Calculated properties

- Na₂MnFeH₆ (Fm3̄m): GGA-PBE net magnetic moment μ 0.50 μ_B/atom
- CsAuSe₃ (C2/c): r2SCAN+rVV10 calculated density 6.06 g/cm³, ΔE vs. competing phases 7 meV/atom, atomization energy per atom 3.10 eV/atom
- EuBPO₅ (P3₁21): r2SCAN+U, with Eu²⁺ and U = 5 eV bottom of the unoccupied 4f states (r2SCAN+U) 12.9 eV, top of the occupied 4f states (r2SCAN+U) 2.2 eV
- NaRaBi (P6̄2m): r2SCAN+rVV10 heat of formation -0.89 eV/atom
- UTa2NbC4 (R-3m): r²SCAN (remark: the magnetic order is undecided) net magnetic moment μ 0.17 μ_B/atom
- Rh₂Pt₇B (P6₃/mmc): r²SCAN net magnetic moment μ 0.22 μ_B/atom
- Cs₁₀Cu₂Te₂Se₅ (P3̄m1): GGA-PBE heat of formation -0.90 eV/atom
- Sr₂Mn₂O₅ (Pbam): GGA-PBE heat of formation -2.27 eV/atom
- CsCo2Bi2 (I4/mmm): r²SCAN computed E_gap 0.00 eV
- TaVMn (Imma): r²SCAN cell volume per atom 14.2 Å³/atom
- YIr₂Si₂ (P4/nmm): r²SCAN calculated density 10.61 g/cm³, ΔE vs. competing phases 28 meV/atom, atomization energy per atom 6.69 eV/atom, DOS at the Fermi level 0.44 per eV per atom
- KTb2NiO5 (Pnma): r2SCAN+U heat of formation -2.73 eV/atom
- CdBe₄Te₅ (I4̄): DD-RSH-CAM with spin-orbit coupling computed bandgap difference (lowest direct − fundamental, DD-RSH-CAM) 0.67 eV
- BaCd₂Sb₂ (P3̄m1): GGA-PBE net magnetic moment μ 0.00 μ_B/atom
- zincblende MgSe, gap: G0W0, wavelength: 589, thickness: 500: r2SCAN+rVV10 with independent particles and G0W0's gap, where absorption reaches 1 per μm absorption onset (α = 1 μm⁻¹) 4.64 eV
- MnI2 (R-3m): r2SCAN+rVV10 cell volume per atom 33.4 Å³/atom